Formula	Space group	System	observed	Theory	Remark	Result
SrZrPd4Ga4	P4mm	-4.5% biaxial strain in the (001) plane	-	PBE	-	average DOS within approximately ±0.2 eV of the Fermi level 0.673 states/eV per atom; E_strain 21.31 meV atom⁻¹; mean in-plane normal stress in the tension-positive convention -3.468 GPa
NiBNP	No. 187	+2.4% biaxial strain parallel to (0001)	-	rev-vdW-DF2	-	average DOS within approximately ±0.2 eV of the Fermi level 0.582 states/eV per atom; E_strain 25.73 meV atom⁻¹; mean in-plane normal stress in the tension-positive convention 12.14 GPa
rock-salt ZrO	No. 225	-	-	PBEsol	doubtful	average DOS within approximately ±0.2 eV of the Fermi level 0.486 states/eV per atom
SnMoS₂Se₂	No. 8	-	-	LDA	-	average DOS within approximately ±0.2 eV of the Fermi level 0.354 states/eV per atom
hexagonal close-packed Lu	-	-	-	PBEsol	-	average DOS within approximately ±0.2 eV of the Fermi level 1.594 states/eV per atom; mean magnitude of the group velocity on the Fermi surface 3.315 10⁵ m/s
TiW₄	No. 12	-	-	WC	-	average DOS within approximately ±0.2 eV of the Fermi level 0.630 states/eV per atom
delta-AuSn	P63/mmc	-	melting point 418 °C (thermal analysis)	PBEsol	-	average DOS within approximately ±0.2 eV of the Fermi level 0.317 states/eV per atom; mean magnitude of the group velocity on the Fermi surface 11.41 10⁵ m/s; melting temperature Tm 628.0 K
Co₃PtGeSi₃	No. 6	-	-	revPBE	doubtful	average DOS within approximately ±0.2 eV of the Fermi level 0.376 states/eV per atom
Ag₅CdSn₂	No. 25	uniaxially strained by +2% along [100], zero transverse strain	-	r2SCAN	-	average DOS within approximately ±0.2 eV of the Fermi level 0.239 states/eV per atom
Hf₃P₂S₃	No. 189	uniaxial strain ε = +3.6% along [11-20]	-	RPBE	-	average DOS within approximately ±0.2 eV of the Fermi level 0.138 states/eV per atom
LaTiO2S	P4/mmm	at 8 GPa	-	r2SCAN	-	average DOS within approximately ±0.2 eV of the Fermi level 0.346 states/eV per atom
Pd4GeSi3	Pm	+1.2% biaxial strain in the (001) plane	-	WC	-	average DOS within approximately ±0.2 eV of the Fermi level 0.236 states/eV per atom
ZrReS₂Te₂	No. 187	-	-	PBE+D3(BJ)	doubtful	average DOS within approximately ±0.2 eV of the Fermi level 0.863 states/eV per atom; maximum local spin moment 0.000 μ_B
MoReTe₄	No. 187	-	-	LDA	-	average DOS within approximately ±0.2 eV of the Fermi level 0.671 states/eV per atom; maximum local spin moment 0.035 μ_B
BaSrIrO4	I4mm	-3% biaxial strain in the (001) plane, other dimensions held	-	PBEsol	-	average DOS within approximately ±0.2 eV of the Fermi level 0.486 states/eV per atom; E_strain 34.37 meV atom⁻¹; mean in-plane normal stress in the tension-positive convention -13.69 GPa
LaBiRu₂O₆	No. 155	-	-	LDA	-	average DOS within approximately ±0.2 eV of the Fermi level 0.723 states/eV per atom; spin polarization near the Fermi level -24.91 %; maximum local spin moment 0.585 μ_B
TiTaCo2	P4/mmm	-	-	r2SCAN	-	average DOS within approximately ±0.2 eV of the Fermi level 0.759 states/eV per atom; mean magnitude of the group velocity on the Fermi surface 2.808 10⁵ m/s
ordered Hf₀.₅Ti₀.₅Si₂	No. 38	-	-	PBEsol	-	average DOS within approximately ±0.2 eV of the Fermi level 0.230 states/eV per atom
fcc Rh	-	under 7.5 GPa	-	PBE	-	average DOS within approximately ±0.2 eV of the Fermi level 1.305 states/eV per atom; mean magnitude of the group velocity on the Fermi surface 6.080 10⁵ m/s
WMnP₂Br₂	No. 187	in the WMoP₂Br₂ lattice	-	rev-vdW-DF2	-	average DOS within approximately ±0.2 eV of the Fermi level 0.870 states/eV per atom; spin polarization near the Fermi level -3.81 %; maximum local spin moment 4.034 μ_B
WRe₇	No. 47	uniaxial strain ε = +3% along [100]	-	PBEsol	-	average DOS within approximately ±0.2 eV of the Fermi level 0.814 states/eV per atom; E_strain 18.02 meV atom⁻¹; tension-positive uniaxial stress 12.69 GPa
TaSi₄C₅	No. 156	-	-	r2SCAN	-	average DOS within approximately ±0.2 eV of the Fermi level 0.216 states/eV per atom
A15 Cr₃Ga	No. 223	in the V₃Ga lattice	-	PBE	-	average DOS within approximately ±0.2 eV of the Fermi level 0.807 states/eV per atom; maximum local spin moment 0.000 μ_B
SnZnO₂	No. 187	in the CuZnO₂ lattice	-	PBE	-	average DOS within approximately ±0.2 eV of the Fermi level 0.211 states/eV per atom; mean magnitude of the group velocity on the Fermi surface 5.226 10⁵ m/s
Ge2Ga2Se5	P-3m1	-	-	optB88-vdW	-	average DOS within approximately ±0.2 eV of the Fermi level 0.135 states/eV per atom
tetragonal TaRu	-	-1% biaxial strain parallel to (110)	-	revTPSS	-	average DOS within approximately ±0.2 eV of the Fermi level 0.972 states/eV per atom; mean magnitude of the group velocity on the Fermi surface 4.934 10⁵ m/s; E_strain 3.226 meV atom⁻¹; mean in-plane normal stress in the tension-positive convention -3.404 GPa
YRe₂SiC	No. 63	-	-	PBEsol	-	average DOS within approximately ±0.2 eV of the Fermi level 0.431 states/eV per atom
Ga₃PBiSb	No. 156	-	-	r2SCAN	-	average DOS within approximately ±0.2 eV of the Fermi level 0.078 states/eV per atom
VNbCP	No. 187	-	-	MS2	doubtful: the k-mesh, or the interpolation on it, may be too coarse	average DOS within approximately ±0.2 eV of the Fermi level 0.362 states/eV per atom
ZrMnAu	No. 12	under biaxial strain of -3% in the (010) plane, other dimensions fixed	-	PBEsol	-	average DOS within approximately ±0.2 eV of the Fermi level 0.879 states/eV per atom; spin polarization near the Fermi level -1.55 %; maximum local spin moment 2.879 μ_B; mean in-plane normal stress in the tension-positive convention -10.28 GPa
Ge₅Si₂C	No. 156	uniaxial strain ε = +3% along [11-20]	-	GFN1-xTB (tight binding)	-	average DOS within approximately ±0.2 eV of the Fermi level 0.113 states/eV per atom; E_strain 3.239 meV atom⁻¹; tension-positive uniaxial stress 1.916 GPa
VPtSe₄	No. 12	-	-	optB88-vdW	-	average DOS within approximately ±0.2 eV of the Fermi level 0.413 states/eV per atom; spin polarization near the Fermi level 60.66 %; maximum local spin moment 1.279 μ_B